Within r2SCAN+rVV10, the (100) surface plane of Zn$_{5}$S$_{2}$SeTe$_{2}$ (I$\bar{4}$m2, No. 119) (8.1 Å thin film) is found to have an ionization potential of 5.38 eV.
The (001) surface of CaAuAl2 (Cmcm) (7.0 Å film) was studied in hybrid DFT (HSE06) (remark: doubtful), where its average DOS within approximately ±0.2 eV of the Fermi level equals 0.459 states/eV per atom.
A 2D sheet of TiS$_{2}$I$_{2}$ (C2/m, No. 12) (2-layer stack) was studied in HSE12s, where its calculated E$_{g}$^dir equals 1.848 eV.
A neutral Sb vacancy in K2Pb2AsSb (P3m1) (24-atom cell) was studied in DFT-PBEsol, where its calculated energy separation between the highest filled and lowest empty states equals 0.000 eV.